First-principles data

Within HSE, tetragonal NaBa3Sc2InAs2O5 in I-4m2 is found to have a calculated least direct gap of 1.69 eV.
hexagonal ScMgCBr in P6_3mc was studied in HSE, where its calculated least direct gap equals 3.22 eV.
ZrAs2Se5 in P-3m1 was studied in r²SCAN+rVV10, where its calculated band gap equals 0.3 eV.
Within HSE, orthorhombic MgBe3O4 in Pna2_1 is found to have a volume of 8 Å³/atom.
Within r²SCAN, triclinic Cu3Si3B2 in P1 is found to have a magnetic moment of 0.0 μB/atom.
hexagonal BaSr2Tc3O9 in P6_3/mmc was studied in HSE, where its volume equals 13 Å³/atom.
The (010) face of orthorhombic MnFe2N3 in Imm2 was studied in r²SCAN, where its surface energy equals 1.6 J/m2.
CaFeGe in P4/nmm was studied in r²SCAN, where its largest atomic moment equals 2.87 μB, its magnetisation equals 0.00 T, its size of the spin polarisation at Fermi level equals 0.00 % and its lead of parallel spins over the best other order equals -171.6 meV per magnetic atom.
Within r²SCAN+rVV10, CuFe2Au2F14 in P-1 is found to have a formation energy of -1.9 eV/atom.
Within r²SCAN, Co7Ge in Pm-3 is found to have a largest atomic moment of 2.03 μB, a magnetisation of 1.62 T, a size of the spin polarisation at Fermi level of 77 % and a lead of parallel spins over the best other order of 110 meV per magnetic atom.
hexagonal U2ReIr3 in P6_3/mmc was studied in r²SCAN, where its largest atomic moment equals 1.95 μB, its magnetisation equals 0.43 T, its size of the spin polarisation at Fermi level equals 16 % and its lead of parallel spins over the best other order equals 5 meV per magnetic atom.
monoclinic Zr2PtSb4 in P2_1/m was studied in r²SCAN+rVV10, where its volume equals 23 Å³/atom.
Within HSE, LiHg2InS4 in I-4 is found to have a calculated least direct gap of 1.88 eV.
Within r²SCAN, tetragonal FeCrN2 in I-42d is found to have a shear modulus of 61 GPa and a Young's modulus of 166 GPa.
Within r²SCAN, orthorhombic Ca2CuCoN2 in Pmmm is found to have a magnetic moment of 0.0 μB/atom.
tetragonal Li2HgTe2 in I-42d was studied in r²SCAN+rVV10, where its volume equals 28 Å³/atom.
AgMnVO4 in Pnma was studied in r²SCAN+U, where its shear modulus equals 35 GPa and its Young's modulus equals 95 GPa.
Within r²SCAN+rVV10, triclinic RuWO5 in P-1 is found to have a density of 7.68 g/cm³, an energy above competing phases of 32 meV/atom, a cohesive energy of 6.02 eV/atom and a states at Fermi level of 0.15 per eV per atom.
Within r²SCAN+U+rVV10, orthorhombic TiSbO2 in Cmc2_1 is found to have a density of 5.49 g/cm³, an energy above competing phases of 51 meV/atom and a states at Fermi level of 0.20 per eV per atom.
CsNa2YBi2 in Pmc21 was studied in r²SCAN, where its density equals 4.91 g/cm³, its energy above competing phases equals 56 meV/atom and its cohesive energy equals 2.61 eV/atom.
Within r²SCAN, monoclinic MnFe3Al in P2_1/c is found to have a formation energy of -0.1 eV/atom.
YRhZnSi in I4/mmm was studied in r²SCAN, where its volume equals 18 Å³/atom.
monoclinic BaSn2AsN in C2/c was studied in r²SCAN, where its density equals 5.56 g/cm³, its energy above competing phases equals 183 meV/atom and its cohesive energy equals 3.62 eV/atom.
Within r²SCAN, monoclinic Cr6C in P2_1/m is found to have a magnetic moment of 0.0 μB/atom.
tetragonal MgMn2F6 in P4_2/mnm was studied in r²SCAN+U, where its calculated least direct gap equals 4.26 eV.
triclinic LaVS4 in P-1 was studied in r²SCAN+rVV10, where its largest atomic moment equals 1.66 μB and its lead of parallel spins over the best other order equals -8 meV per magnetic atom.
Within r²SCAN+U, YFeSc2O6 in P21 is found to have a density of 4.86 g/cm³ and an energy above competing phases of 81 meV/atom.
Within r²SCAN+rVV10, MgZn2Be2Te5 in I-42d is found to have a volume of 27 Å³/atom.
Within r²SCAN, tetragonal MgFeGe in P4/nmm is found to have a bulk modulus of 87 GPa.
orthorhombic Ba2Fe3IrAs4 in Ibam was studied in r²SCAN+DMFT at 600 K with a fixed double counting, paramagnetic, where its paramagnet's gap by DMFT equals 0.0 eV, its largest instantaneous local moment along one axis by DMFT equals 2.23 μB and its paramagnet's largest lasting local moment along one axis by DMFT equals 1.37 μB.
Within HSE06+D3, monoclinic Bi2IrSe5 in P2_1/m is found to have a formation energy of -0.4 eV/atom.
Sn2Nb2O5 in C2/m was studied in r²SCAN+rVV10, where its calculated band gap equals 0.0 eV.